Computed values

At the AM05 level, an In_Pb center (site 1 of 3) in orthorhombic O12Pb3SrTi4 [Amm2, no. 38] (sublattice concentration 1/6) shows a M_tot per cell of 0.999 μB and a maximum atom-resolved spin moment of 0.397 μB.
According to r²SCAN, tetragonal CCuKSi [P4mm, no. 99] has a V/N of 28.1 Å³/atom.
At the GGA-PBEsol level, a Cd_Ga center (site 1 of 2) in tetragonal Ga6MgSc [P4/mmm, no. 123] (sublattice concentration 1/24) shows a density of states within about 0.4 eV of the Fermi energy of 0.410 states/eV per atom.
Experimentally, Li2ZrO3 (C2/c) has a density of 4150 kg/m³ (298 K, theoretical density). According to HSE06, Li2ZrO3 [Cmmm] has an a-axis lattice constant of 4.191 angstrom, a b-axis lattice constant of 9.505 angstrom, a lattice parameter c of 3.220 angstrom, a ρ of 3.963 g/cm3, an average nearest-neighbor distance ⟨dNN⟩ of 1.978 angstrom and a shortest interatomic contact of 1.919 angstrom.
At the GGA-PBEsol level, a Hf_Sc center in tetragonal Al4ScTa2 [I4/mmm, no. 139] (sublattice concentration 1/4) shows an energy of substitution of 0.24 eV.
At the r2SCAN+SOC level, an As_P center (next to 2 P and 2 W) in monoclinic P4W [C2/c, no. 15] (sublattice concentration 1/24) shows a density of states within about 0.4 eV of the Fermi energy of 0.126 states/eV per atom.
According to r²SCAN, the (11-20) facet of hexagonal ScTe [P63/mmc, no. 194] (thickness t = 6.1 Å) has a density of states within about 0.4 eV of the Fermi energy of 0.724 states/eV per atom.
At the PET-OMat-S (machine-learned potential) level, an Al_Zn center in tetragonal Co2Y2Zn [P4/mbm, no. 127] (sublattice concentration 1/6) shows an energy of substitution of -0.43 eV.
According to HSE06, a Zn_Ta center in trigonal B2Ta [P-3m1, no. 164] (sublattice concentration 1/18) (remark: doubtful: it includes the strain energy of another functional's geometry) has an energy of substitution of 2.67 eV.
According to r²SCAN, a P_Se center (next to 2 Hg and 2 Zn) in orthorhombic HgSSe2Zn2 [Imm2, no. 44] (sublattice concentration 1/10) has an a-axis lattice constant of 3.967 angstrom, a b-axis lattice constant of 4.046 angstrom, a lattice parameter c of 17.53 angstrom, a mean dopant–neighbour distance over the 4 closest atoms of 2.382 angstrom and a per-atom volume change ΔV/V0 of -1.064 %.
According to r²SCAN, a neutral B_i center in cubic AuCaGeLa [F-43m, no. 216] (pure-element reservoirs, 32-atom supercell) has a ΔEf of 1.80 eV.
According to HSE06, a neutral Li-on-Nb antisite in LiBa3Nb2O9 [P-3m1] (30-atom cell, from the pure elements) (remark: doubtful: it includes the strain energy of another functional's geometry) has a ΔEf of 15.28 eV.
According to rev-vdW-DF2, a Ru_Si center in 1T-SiTe2 (sublattice concentration 1/9) has a density of states within about 0.4 eV of the Fermi energy of 0.559 states/eV per atom.
According to rVV10, trigonal Cr2MnO8 [P-3, no. 147] has a ΔHf of -1.80 eV/atom.
According to SCAN+rVV10, Bi substituting for V in GdVO4 [I41/amd] (1 in 6) has a M_tot per cell of 42 μB and a maximum atom-resolved spin moment of 6.828 μB.
At the GGA-PBEsol level, a neutral V_Rb center in monoclinic Au2K3RbSb2 [Pm, no. 6] (32-atom supercell) (remark: doubtful) shows a M_tot per cell of 0.142 μB and a maximum atom-resolved spin moment of 0.009 μB.